We ran r²SCAN molecular dynamics on the recoil ejection of HfF4 from the surface of reconstructed bare monoclinic HfO<sub>2</sub>(001) with O then replaced by 2 F at 11.4 per nm² (single trajectory, E<sub>recoil</sub> = 19.1 eV, HfF<sub>4</sub> with its bridging ligands kicked collectively along the outward normal, 2 Hf–O + 1 Hf–F + 4 F–Hf bonds to the surface, Hf depth 1.22 Å below the top atom, cell area 1.06 nm², 0 K) (remark: may be off, as the trajectory didn't conserve energy well) and found that its force on the HfF<sub>4</sub> group directed back towards the surface at 134.59 fs is 2.53 eV/Å, its force on the HfF<sub>4</sub> group directed back towards the surface at 164.08 fs is 1.84 eV/Å, its force on the HfF<sub>4</sub> group directed back towards the surface at 195.78 fs is 1.51 eV/Å, its force on the HfF<sub>4</sub> group directed back towards the surface at 235.88 fs is 0.23 eV/Å, its force on the HfF<sub>4</sub> group directed back towards the surface at 275.18 fs is 0.43 eV/Å and its force on the HfF<sub>4</sub> group directed back towards the surface at 316.13 fs is 0.50 eV/Å.
When HCO* on Rh(211) at an acac precoverage of 1.7 nm⁻² (1.78 nm² cell, acac: acetylacetonate) is calculated with rev-vdW-DF2 (remark: this method missed its lab check on clean surfaces), the energy of formation from CH<sub>4</sub>(g), H<sub>2</sub>O(g) and H<sub>2</sub>(g) is 0.99 eV.
When gaseous PdCl2(cod)⁻ (doublet, rearranged, anion of: dichloro(1,5-cyclooctadiene)palladium) is calculated with ωB97X-D3(BJ), the Hirshfeld charge on Pd is 0.49 e, the algebraically smallest Hirshfeld charge of an individual chlorine atom is -0.62 e, the maximum Cl partial atomic charge (Hirshfeld) is -0.57 e, the Hirshfeld spin population on the Pd atom is 0.78, the least positive Hirshfeld spin population of any chlorine atom is 0.06 and the maximum Hirshfeld net spin (α − β) at any one chlorine centre is 0.07.
When gaseous HfH2 (name: hafnium dihydride) is calculated with binary-encounter-Bethe (BEB) theory on G0W0 levels//ωB97X-D3(BJ) (remark: not checked against measurements; spin-contaminated), the electron-impact ionization rate constant (Maxwellian EEDF, T<sub>e</sub> = 2 eV) is 1.2e-15 m³/s, the electron-impact ionization rate constant (Maxwellian EEDF, T<sub>e</sub> = 3 eV) is 5.9e-15 m³/s, the electron-impact ionization rate constant (Maxwellian EEDF, T<sub>e</sub> = 5 eV) is 2.4e-14 m³/s and the electron-impact ionization rate constant (Maxwellian EEDF, T<sub>e</sub> = 10 eV) is 8.2e-14 m³/s.
We ran rev-vdW-DF2 on the band of the umbrella of GeH3 bonded to Si (one mode per cell) at the reacting site after the step GeH4(g) → GeH3* + H* (at the two atoms of one dimer (bare Si and bare Sn)) on clean 2×1-reconstructed Si(001) surface (2.4 nm² surface cell) (remark: not checked against measurements; the product may have lower forms) and found that its integrated IR absorption intensity per cell, polarised along the surface normal is 70 km/mol.
When the (Cl<sub>O</sub>–Sc<sub>Zr</sub>) defect complex in monoclinic ZrO<sub>2</sub> (charge -1, spin 1/2, on the O site with 3 Zr at a mean 2.09 Å, about C1 symmetry, nucleus: Zr with 7 O at 2.05 to 2.30 Å, 5.6 Å from the atom with the most spin) is calculated with DD-PBE0 on HSE06 geometries (remark: hardly checked against measurements for such a metal; much of the isotropic part may be the PAW potential's error; the isotropic part is numerically unsure by about 3 MHz; the orbital term is left out, and may be large; the isotropic part lacks core polarization), the isotropic component of the ⁹¹Zr hyperfine tensor is -5.77 MHz.
When an O atom (bonded to 2 In, 1 Ga and 1 Zn; to 1 In, 1 Ga and 1 Zn without the defect; 3.72 Å from the defect) at an O vacancy (charge +2; the missing O was bonded to 1 Ga and 2 Zn; nearest metals Zn at 2.0 Å, Ga at 2.4 Å, Zn at 2.7 Å, Zn at 2.8 Å and Ga at 3.3 Å) in amorphous phase of In-Ga-Zn-O with 2:1:3 cation stoichiometry is calculated with r²SCAN (remark: such values missed their lab check; a learned potential made the glass; includes a lasting rearrangement of the glass), the ¹⁷O quadrupole coupling C_Q (eQV_zz/h) is 3.91 MHz and the quadrupole asymmetry parameter η is 0.59.
When anti-site disordering in Al<sub>3</sub>V [No. 139] (D0₂₂ lattice, degree of long-range order 0.75 (1 ordered, 0 fully disordered), ferromagnetically initialized, without thermal displacements, directional average) is calculated with r²SCAN + Kubo-Greenwood on PBEsol geometries (remark: not checked against measurements; unreliable and perhaps mostly an artifact, as the method gives even the perfect crystal a sizable resistivity; the host has few or slow carriers, so it may be off severalfold; some moments ended antiparallel, which may not be the lowest order; this functional tends to overestimate metals' moments), the spin-resolved residual resistivity for spin aligned with the starting magnetization is 540 uOhm cm and the residual resistivity ρ_↓ of the spin channel antiparallel to the initial magnetic moments is 560 uOhm cm.
We ran ωB97M-V/SMD//B3LYP-D4 on silicon–oxygen bond rupture by the combined action of HF and H<sub>3</sub>PO<sub>4</sub> in water for the Si(CH<sub>3</sub>)<sub>2</sub>(OH)–OSi(OH)<sub>3</sub> cluster representing a low-k organosilicate (extra explicit H2O: 3, etchant: 1 mol/L, preassociated, mechanism: associative) (remark: this method missed its lab check; the change with temperature is unreliable) and found that its activation free energy at 80 °C (largest rise from the reactants or any earlier minimum) is 95.1 kJ mol⁻¹, its log10 of the reaction rate per bond in 1/s from the Eyring equation at 80 °C with the preassociated etchant complex at 1 M is -1.2, its activation free energy at 160 °C (largest rise from the reactants or any earlier minimum) is 113.5 kJ mol⁻¹ and its log10 of the reaction rate per bond in 1/s from the Eyring equation at 160 °C with the preassociated etchant complex at 1 M is -0.7.
We ran HSE06 (relaxed in HSE06) on Cl on O's site in amorphous InGaZnO4 (cooled at 3 K/ps) (remark: a learned potential made the glass; not checked against measurements; some of the neutral vacancies are shallow in r2SCAN, and may ionise in a larger cell) and found that its standard deviation over sites of the Fermi level, counted upwards from the conduction band minimum, at which the ion takes two electrons and parts into a neutral O vacancy and a distant ion (charge +1) is 0.22 eV.
We ran CCSD(T)//ωB97X-D3(BJ) on the gas-phase silylation YCl3 + SiHCl3 → Y(SiCl3)Cl2 + HCl (remark: not checked against measurements; a species has a lower isomer; an atom bridges the metal and another atom in the product) and found that its enthalpy change of the reaction at 298 K is 148.5 kJ mol⁻¹.
We ran HISS on Zn on Hf's site near the interface of amorphous HfO2 on amorphous InGaZn4O7 (1.7 Å into the amorphous HfO2 from interface 1, at a site bonded to 7 O) (remark: one site in one model; shallow levels aren't counted; includes a wider rearrangement of the stack) and found that its thermodynamically stable charge state with E<sub>F</sub> at the valence band maximum of amorphous InGaZn<sub>4</sub>O<sub>7</sub> is -1 e and its defect charge state with the Fermi level at the conduction band edge of amorphous InGaZn<sub>4</sub>O<sub>7</sub> is -2 e.
We ran LDA on a monolayer of AlInS<sub>3</sub> adopting the α-In<sub>2</sub>Se<sub>3</sub> structure, layer sequence S–In–S–Al–S from top to bottom (relaxation started from the polar configuration with the tetrahedral metal site below the octahedral one) (remark: not checked against measurements; another form is lower than the polar one) and found that its lattice const. is 3.702 Å, its geometric thickness (between the outermost planes of atomic centers) is 6.02 Å, its middle-anion height above the mean metal plane is 0.254 Å, its P_2D (out of plane, positive upward) is -16.21 pC/m and its out-of-plane electrostatic potential difference Δφ, vacuum above minus below is -1.831 V.
We ran ωB97X-D3(BJ) on the pre-reaction complex of the gas-phase protolysis Nb(OH)F4 + H2O → Nb(OH)2F3 + HF (spin-zero state) and found that its relative entropy at 298 K and 1 bar (vs. separated reactants) is -137.5 J/(mol K) and its sum of Hirshfeld atomic charges Σq over the fragment from reactant 1 is -0.22 e.
When a Pt<sub>Si</sub> center in 4H-SiC [No. 186] (4H polytype, charge +1, spin 1/2, on the hexagonal site of Si, about Cs symmetry, nucleus: Pt with 4 C at 2.01 to 2.07 Å, part of the defect and with the most spin) is calculated with PBEsol on HSE06 geometries (remark: transition-metal guests' couplings missed their lab check; the orbital term is left out, and may be large), the axial component (A<sub>∥</sub> − A<sub>iso</sub>)/2 of the ¹⁹⁵Pt hyperfine tensor is 279 MHz.
When an ordered monolayer of the phosphonic acid C6H6F9O3P (R-PO(OH)2 → RPO3H* + H*, R = 1H,1H,2H,2H-perfluorohexyl, H* on a surface anion) on pristine GaN(10-10) (molecules packed at 2.03 per nm², 1 to a cell) is calculated with rev-vdW-DF2 (remark: this kind of calculation missed its lab check; protons moved, so the layer isn't quite the equation's product), the monolayer height, measured from the uncoated surface's highest atom to the molecules' highest atom with H omitted is 7.5 Å.
When an O atom (bonded to 1 In and 2 Ga; 3.10 Å from the defect) (the higher in coupling of 2 such) at an O vacancy (charge 0; the missing O was bonded to 2 In and 1 Ga; nearest metals Ga at 1.4 Å, In at 2.1 Å, In at 2.5 Å, Ga at 2.9 Å and Ga at 3.3 Å) in a-In-Ga-O (cation ratio In:Ga = 1:2) is calculated with HSE06 on r²SCAN geometries (remark: such values missed their lab check; a learned potential made the glass), the ¹⁷O quadrupole coupling C_Q (eQV_zz/h) is 4.45 MHz.
When a Cu<sub>Si</sub> center in Si<sub>2</sub>CN<sub>4</sub> [No. 41] is calculated with HSE06 (remark: less sure for a partly filled d or f shell; the host's gap may be too narrow; this method missed its lab check), the E(+/2+) - E<sub>VBM</sub> is 0.70 eV, the E<sub>CBM</sub> - E(+/2+) is 5.08 eV, the E(-/+) - E<sub>VBM</sub> is 1.37 eV, the E<sub>CBM</sub> - E(-/+) is 4.41 eV, the E(2-/-) - E<sub>VBM</sub> is 2.07 eV and the E<sub>CBM</sub> - E(2-/-) is 3.71 eV.
When a B<sub>N</sub> center in c-BN (charge +1, spin 1/2, about Cs symmetry, nucleus: B with 3 N at 1.52 to 1.58 Å and 1 B at 1.61 Å, 1.61 Å from the atom with the most spin, mean of 2 alike) is calculated with HSE06 (remark: the ground state is unsure; in a test radical the isotropic part was over 25% off the all-electron value), the smallest-magnitude ¹¹B A-tensor principal component is 2.86 MHz, the intermediate-magnitude principal value of A(¹¹B) is 3.95 MHz, the ¹¹B principal hyperfine component A<sub>zz</sub> (largest in magnitude) is 21.9 MHz and the core-polarization contribution to the ¹¹B isotropic hyperfine coupling constant is -4.74 MHz.
When a Zn atom (bonded to 4 O; 3.40 Å from the defect) at an O vacancy holding one H (charge -1; as H on metal; the missing O was bonded to 1 In and 3 Zn; nearest metals Zn at 1.5 Å, Zn at 1.9 Å, In at 2.2 Å, Zn at 2.7 Å and Zn at 2.9 Å) in a-In-Zn-O (cation ratio In:Zn = 1:3) is calculated with r²SCAN (remark: such values missed their lab check; a learned potential made the glass; it may ionize in a larger cell; metals trap two of the electrons, and in HSE06 such forms are almost never as stable as charge +1), the nuclear quadrupole coupling constant C_Q of ⁶⁷Zn is -15.7 MHz and the quadrupole asymmetry parameter η is 0.52.
When a single Cr adatom at an A step (with a square microfacet) of Ir(111) is calculated with transition-state theory on PBEsol with r²SCAN+rVV10's prefactor (remark: the same calculation in r2SCAN+rVV10 missed its lab check on barriers), the jump rate per path over the step edge to the lower terrace at 25 °C is 29000 s⁻¹, the jump rate per path over the step edge to the lower terrace at 100 °C is 1.2e+06 s⁻¹, the jump rate per path over the step edge to the lower terrace at 250 °C is 7.9e+07 s⁻¹ and the jump rate per path over the step edge to the lower terrace at 400 °C is 8.1e+08 s⁻¹.
When the reaction AlCpCl* → AlCl* + (Cp)* on Al/Cu-terminated θ-CuAl2(101) is calculated with r²SCAN+rVV10//rev-vdW-DF2 (remark: the same calculation in rev-vdW-DF2 missed its lab check), the forward activation barrier from the adsorbed reactant is 0.38 eV.
We ran RPBE on r²SCAN geometries on vacancy-mediated migration of platinum in WC [No. 187] (substitutional on the C site, paired with V_C) (remark: not checked against measurements; an upper bound; activation energies built on it missed their lab check) and found that its migration barrier within the (001) plane is 3.81 eV, its upper bound on the 3D migration barrier is 4.65 eV and its peak energy of the highest impurity–vacancy exchange step, measured from the most strongly bound impurity–vacancy pair is 1.63 eV.
We ran PBEsol ΔSCF on r²SCAN geometries on the (Si<sub>Ga</sub>–Zn<sub>Ga</sub>) defect complex in beta-Ga<sub>2</sub>O<sub>3</sub> (charge 0, on the Ga site with 4 O at 1.84 to 1.87 Å, atom: Zn with 4 O at 1.90 to 1.99 Å, part of the defect) (remark: such values missed their lab check, which had only other elements) and found that its Zn 2p core-level binding energy shift relative to substitutional Zn on the Ga site in charge state -1 is 0.63 eV.